When cyclo[CCCCHCHCH] adsorbed on Rh(211) is calculated with rev-vdW-DF2, the nearest-neighbour C_ads–Rh_surf distance is 1.96 Å, the largest C-C bond length inside the adsorbate is 1.44 Å and the intra-adsorbate C–H bond length is 1.09 Å.